First-principles data

At the r2SCAN level, Pb2Cs2S3 in Cm shows a formation energy of -1.0 eV/atom.
At the r2SCAN+U level, Tc2TiO6 in P-31m shows a density of 5.97 g/cm³ and an energy above competing phases of 39 meV/atom.